PBE gives NbZrC$_2$ [R$\bar{3}$m] a (ρλ)_ab of 11.62 10⁻¹⁶ Ω m² and a product of resistivity and electron mean free path along the c direction of 9.963 10⁻¹⁶ Ω m².

PBE predicts that α-Zr has a (ρλ)_ab of 16.06 10⁻¹⁶ Ω m² and a product of resistivity and electron mean free path along the c direction of 10.83 10⁻¹⁶ Ω m².

AM05 predicts that MoSi2-type Au$_2$Al [I4/mmm] has a (ρλ)_ab of 9.831 10⁻¹⁶ Ω m² and a product of resistivity and electron mean free path along the c direction of 14.12 10⁻¹⁶ Ω m².

r2SCAN gives γ-TiAl [P4/mmm] a (ρλ)_ab of 8.464 10⁻¹⁶ Ω m² and a product of resistivity and electron mean free path along the c direction of 10.61 10⁻¹⁶ Ω m².

PBEsol gives TaZrCN [R3m] a (ρλ)_ab of 8.031 10⁻¹⁶ Ω m² and a product of resistivity and electron mean free path along the c direction of 12.84 10⁻¹⁶ Ω m².

PBE predicts that HfWCN [P3m1] has a (ρλ)_ab of 10.92 10⁻¹⁶ Ω m² and a product of resistivity and electron mean free path along the c direction of 116.1 10⁻¹⁶ Ω m².

PBEsol predicts that NiCoSi$_2$ [P4/mmm] (cell parameters taken from RuCoSi$_2$) has a (ρλ)_ab of 7.894 10⁻¹⁶ Ω m² and a product of resistivity and electron mean free path along the c direction of 9.964 10⁻¹⁶ Ω m².

PBE predicts that IrCu [P$\bar{6}$m2] (cell parameters taken from NiCu) has a (ρλ)_ab of 5.311 10⁻¹⁶ Ω m² and a product of resistivity and electron mean free path along the c direction of 7.537 10⁻¹⁶ Ω m².

PBE predicts that PdTe2 [P-3m1] (at 6 GPa) has a (ρλ)_ab of 11.79 10⁻¹⁶ Ω m² and a product of resistivity and electron mean free path along the c direction of 11.95 10⁻¹⁶ Ω m².

r2SCAN predicts that Os [P6$_3$/mmc] (at 6 GPa) has a (ρλ)_ab of 6.407 10⁻¹⁶ Ω m² and a product of resistivity and electron mean free path along the c direction of 4.304 10⁻¹⁶ Ω m².

PBEsol gives Hf$_2$Ag [I4/mmm] a (ρλ)_ab of 19.37 10⁻¹⁶ Ω m² and a product of resistivity and electron mean free path along the c direction of 18.01 10⁻¹⁶ Ω m².

PBE predicts that HfNbC$_2$ [R$\bar{3}$m] has a (ρλ)_ab of 11.19 10⁻¹⁶ Ω m² and a product of resistivity and electron mean free path along the c direction of 9.834 10⁻¹⁶ Ω m².

PBE predicts that PtCu [I4$_1$/amd] (cell parameters taken from NiCu) has a (ρλ)_ab of 11.02 10⁻¹⁶ Ω m² and a product of resistivity and electron mean free path along the c direction of 9.214 10⁻¹⁶ Ω m².

PBEsol predicts that PtPdGe [I$\bar{4}$m2] (cell parameters taken from PtNiGe) has a (ρλ)_ab of 16.51 10⁻¹⁶ Ω m² and a product of resistivity and electron mean free path along the c direction of 6.086 10⁻¹⁶ Ω m².

PBEsol predicts that IrRh$_2$Al [P4/mmm] has a (ρλ)_ab of 6.305 10⁻¹⁶ Ω m², a product of resistivity and electron mean free path along the c direction of 8.597 10⁻¹⁶ Ω m², an isotropic Poisson ratio (VRH) of 0.285, a longitudinal wave speed c$_L$ in a polycrystal of 5.807 km s⁻¹, an isotropic aggregate V$_S$ of 3.182 km s⁻¹ and a Debye temperature (elastic) of 442.7 K.